First-principles data

amorphous InGaZnO4, O atom (bonded to 1 In, 1 Ga and 2 Zn; 2.58 Å from the defect) at an O vacancy holding one H (charge -1; as H on metal; the missing O was bonded to 1 In, 1 Ga and 2 Zn; nearest metals Ga at 2.0 Å, In at 2.1 Å, Zn at 2.3 Å, Zn at 2.4 Å and In at 3.6 Å) | r2SCAN (remark: not checked against measurements; a learned potential made the glass; it may ionize in a larger cell; metals trap two of the electrons, and in HSE06 such forms are almost never as stable as charge +1; without the cell's charged background, about 0.2 eV higher per unit of positive charge; with the core hole its sign may differ) | O 1s XPS binding energy shift (initial-state approximation) referenced to the mean of all O sites in the defect-free film: 0.45 eV | initial-state oxygen 1s core-electron binding energy minus that of the same atom without the defect: 0.10 eV